Calculated properties

Ga3PNSb (Cm, No. 8) by AM05 => electronic density of states near the Fermi level (within about 0.4 eV) 0.161 states/eV per atom
Hf2W3VC6 (P3m1, No. 156) by AM05 => electronic density of states near the Fermi level (within about 0.4 eV) 0.408 states/eV per atom
V5Ru3 (Cmmm, No. 65) by PBEsol => electronic density of states near the Fermi level (within about 0.4 eV) 0.940 states/eV per atom
Co4AlSi3 (Im-3m, No. 229) by LDA => electronic density of states near the Fermi level (within about 0.4 eV) 0.674 states/eV per atom, spin polarization ratio near the Fermi energy -21.29 %, maximum local spin moment 0.477 Bohr magnetons
FeGe (Pm-3m, No. 221) by HSE06 (remark: doubtful) => electronic density of states near the Fermi level (within about 0.4 eV) 0.130 states/eV per atom
K3Ga3S3Te2Se (P31m, No. 157) by LDA => electronic density of states near the Fermi level (within about 0.4 eV) 0.782 states/eV per atom
Sc3Zr2TiCo6 (Cmmm, No. 65), +2.4% equibiaxial strain in (001) by LDA => electronic density of states near the Fermi level (within about 0.4 eV) 0.924 states/eV per atom, spin polarization ratio near the Fermi energy 1.68 %, maximum local spin moment 0.379 Bohr magnetons
In4Ni4BiSb3 (P-43m) by HSE06 => electronic density of states near the Fermi level (within about 0.4 eV) 0.339 states/eV per atom, highest Γ-point phonon frequency of the simulation cell 184.4 cm⁻¹, enthalpy of mixing ΔH_mix from the F-43m end members InNiSb and InNiBi 3.263 meV per atom
NbS (P-6m2, No. 187) by HSE06 => electronic density of states near the Fermi level (within about 0.4 eV) 0.515 states/eV per atom
ordered Sr2.5Ca0.5Ag2Zn (C2/m, No. 12) by AM05 => electronic density of states near the Fermi level (within about 0.4 eV) 0.752 states/eV per atom
Ca2O2Cl3 (C2/m, No. 12) by optB86b-vdW => electronic density of states near the Fermi level (within about 0.4 eV) 0.424 states/eV per atom
Sn5Ge4Pb3 (Cm) by PBEsol => electronic density of states near the Fermi level (within about 0.4 eV) 0.230 states/eV per atom, G_VRH 19.09 GPa, E_VRH 49.80 GPa, Voigt-Reuss-Hill Poisson ratio ν_VRH 0.304, longitudinal wave speed c_L in a polycrystal 3.227 km/s, shear sound speed (polycrystalline) 1.712 km/s